Calculated properties

With DFT-r2SCAN, we obtain for an O atom (bonded to 1 In and 3 Zn; 3.18 Å from the defect) at interstitial H (charge -1; as a hydroxyl; nearest metals In at 2.5 Å, Zn at 2.6 Å, In at 2.8 Å, Zn at 2.8 Å and Zn at 2.8 Å) in InGaZnO4 (amorphous, low density, 4.75 g/cm³) (remark: such values missed their lab check; a learned potential made the glass; metals trap two of the electrons, and in HSE06 such forms are almost never as stable as charge +1; includes a lasting rearrangement of the glass; the sign means little, as η is near 1) a ¹⁷O quadrupole coupling constant (C_Q) of 2.96 MHz and an asymmetry parameter η of the electric field gradient tensor of 0.92.

Calculations on an O atom (bonded to 3 In; 2.61 Å from the defect) at an O vacancy holding two H (charge 0; as two H on metals; the missing O was bonded to 4 In; nearest metals In at 2.1 Å, In at 2.2 Å, In at 2.6 Å, In at 2.6 Å and In at 3.3 Å) in amorphous In-Ga-Zn-O (In:Ga:Zn = 4:2:3) with LAK on r2SCAN geometries (remark: such values missed their lab check; a learned potential made the glass) yield a ¹⁷O quadrupole coupling constant (C_Q) of 5.44 MHz.

With HSE06 on r2SCAN geometries, we obtain for an O atom (bonded to 4 In; 3.61 Å from the defect) at interstitial H (charge +1; as a hydroxyl; nearest metals In at 2.6 Å, In at 2.7 Å, In at 2.7 Å, In at 3.0 Å and Ga at 3.0 Å) in amorphous In-Ga oxide (In:Ga = 1:1) (remark: such values missed their lab check; a learned potential made the glass; includes a lasting rearrangement of the glass) a ¹⁷O quadrupole coupling constant (C_Q) of 2.76 MHz.

Calculations on an O atom (bonded to 2 In, 1 Ga and 1 Zn; 3.88 Å from the defect) at an O vacancy holding one H (charge +1; as H on metal; the missing O was bonded to 4 In; nearest metals In at 2.0 Å, In at 2.3 Å, In at 2.4 Å, In at 2.4 Å and In at 3.4 Å) in amorphous In-Ga-Zn-O (In:Ga:Zn = 3:1:2) with HSE06 on r2SCAN geometries (remark: such values missed their lab check; a learned potential made the glass; the structure isn't a minimum in HSE06; includes a lasting rearrangement of the glass) yield a ¹⁷O quadrupole coupling constant (C_Q) of 3.99 MHz.

With r2SCAN with semicore states, we obtain for an O atom (bonded to 3 In and 1 Ga at 1.90 to 2.27 Å) in amorphous In-Ga-Zn-O (In:Ga:Zn = 10:1:1) (pristine, quenched model 3) (remark: such values missed their lab check; a learned potential made the glass) a ¹⁷O quadrupole coupling constant (C_Q) of -2.73 MHz.

Calculations on an O atom (bonded to 3 Ga; 2.78 Å from the defect) at an O vacancy holding one H (charge -1; as H on metal; the missing O was bonded to 3 Ga; nearest metals Ga at 1.6 Å, Ga at 1.8 Å, Ga at 2.1 Å, Ga at 3.4 Å and Ga at 3.6 Å) in amorphous In-Ga-Zn-O (In:Ga:Zn = 1:3:2) with LAK on r2SCAN geometries (remark: such values missed their lab check; a learned potential made the glass; metals trap two of the electrons, and in HSE06 such forms are almost never as stable as charge +1) yield a ¹⁷O quadrupole coupling constant (C_Q) of 4.23 MHz.

Calculations on an O atom (bonded to 2 Ga and 1 Zn; 2.95 Å from the defect) at interstitial H (charge +1; as a hydroxyl; nearest metals Ga at 2.3 Å, Ga at 2.3 Å, Zn at 2.4 Å, Zn at 2.5 Å and In at 2.6 Å) in amorphous In-Ga-Zn-O (In:Ga:Zn = 2:2:1) with HSE06 on r2SCAN geometries (remark: such values missed their lab check; a learned potential made the glass; includes a lasting rearrangement of the glass) yield a ¹⁷O quadrupole coupling constant (C_Q) of 6.78 MHz.

Calculations on an O atom (bonded to 1 In, 1 Ga and 1 Zn at 1.82 to 2.18 Å) in amorphous In-Ga-Zn-O (In:Ga:Zn = 2:1:1) (pristine, quenched model 3) with LAK on r2SCAN geometries (remark: such values missed their lab check; a learned potential made the glass; the sign means little, as η is near 1) yield a ¹⁷O quadrupole coupling constant (C_Q) of -3.26 MHz.